| Formula | Space group | Theory | Remark | Vickers hardness (empirical estimate) [GPa] | Longitudinal speed of sound in a polycrystal [km/s] | Transverse speed of sound in a polycrystal [km/s] | Elastic Debye temperature [K] |
|---|---|---|---|---|---|---|---|
| AlB3N4 | #215 | PET-OMAD-S (machine-learned potential) | - | 34.45 | 13.29 | 8.144 | 1401 |
| Al3GaAs2Sb2 | C2 | DFT-PBEsol | - | 5.169 | 4.941 | 2.793 | 313.3 |
| Sn2SiGe4C | #8 | DFT-PBEsol | - | 5.522 | 4.737 | 2.592 | 308.7 |
| Sn2Ge4Si3C3 | #1 | DFT-PBEsol | doubtful: it relaxed to a cell whose proportions differ from the given one's by over 8% | 7.255 | 5.539 | 3.095 | 392.3 |
| ordered In0.75Ga0.25Sb | #215 | BEEF-vdW | - | 2.917 | 3.409 | 1.919 | 193.1 |
| In2Ga2AlAs4P | Cm | DFT-PBEsol | - | 5.432 | 4.779 | 2.685 | 307.6 |
| In3GaAl2P4As2 | #8 | DFT-PBEsol | - | 5.570 | 5.253 | 2.907 | 336.5 |
| B6SbP5 | #157 | DFT-PBEsol | - | 22.02 | 9.610 | 6.191 | 873.7 |
| ordered Sn0.4Si0.2Ge0.4 | #44 | DFT-PBEsol | - | 4.937 | 4.445 | 2.527 | 280.0 |
| InB3N4 | #215 | SevenNet-0 (machine-learned potential) | - | 13.66 | 9.262 | 4.194 | 698.0 |